AlN, N-on-Al antisite, charge -1, spin 1/2, about Cs symmetry, nucleus: Al with 4 N at 1.89 to 1.90 Å, 5.89 Å from the atom with the most spin, mean of 2 alike by DD-PBE0 on HSE06 geometries (remark: the isotropic part lacks core polarization) => isotropic ²⁷Al hyperfine coupling a 2.50 MHz, axial ²⁷Al hyperfine coupling b (A∥ = a + 2b) 0.24 MHz
gaseous CuCp(NMe3), name: (cyclopentadienyl)(trimethylamine)copper by r²SCAN-D4//ωB97X-D3(BJ) (remark: not checked against measurements) => adiabatic ionization energy 6.41 eV
reaction Ru(CH2CHCHCH2)(PhEt)* → Ru(cyclo[C(CHCH3)CHCHCHCHCH])(CH2CHCHCH2)* + H* on Ru(10-11), PhEt: ethylbenzene by rev-vdW-DF2 (remark: this method missed its lab check; the barrier may be far too high, as the path may not begin at the reactant's lowest pose) => activation barrier from the adsorbed reactant 0.80 eV, energy of the transition state relative to the gas-phase reactant -4.24 eV
gas-phase dissociation PdCl2(PMe3)⁺ → PdCl(PMe3) + Cl⁺ by ωB97M-V//ωB97X-D3(BJ) (remark: not checked against measurements) => dissociation energy at 0 K 7.51 eV